Formula & Space group & Method & Remark & Result \\
\hline
patronite VS4 & No. 15 & r2SCAN+rVV10 & without scattering by spins & lattice thermal conductivity along a at 300 K by the Boltzmann equation in r2SCAN 13.41 W/(m K); lattice thermal conductivity along b at 300 K by the Boltzmann equation in r2SCAN 1.04 W/(m K); lattice thermal conductivity along c at 300 K by the Boltzmann equation in r2SCAN 1.73 W/(m K); mean lattice thermal conductivity with one isotope of each element at 300 K by the Boltzmann equation in r2SCAN 6.79 W/(m K); lattice thermal conductivity in its best direction at 300 K by the Boltzmann equation in r2SCAN 18.07 W/(m K) \\
LiMgPdSn-type TiFeCoAl & - & r2SCAN meta-GGA & - & lattice thermal conductivity along a at 300 K by the Boltzmann equation in r2SCAN 71.99 W/(m K); lattice thermal conductivity along b at 300 K by the Boltzmann equation in r2SCAN 71.99 W/(m K); lattice thermal conductivity along c at 300 K by the Boltzmann equation in r2SCAN 71.99 W/(m K); free path beyond which half of the heat is carried at 300 K by the Boltzmann equation in r2SCAN 61.1 nm; mean lattice thermal conductivity with one isotope of each element at 300 K by the Boltzmann equation in r2SCAN 83.25 W/(m K); share of the heat-carrying phonons' scattering that is by four-phonon collisions at 300 K by the Boltzmann equation in r2SCAN 6.0 % \\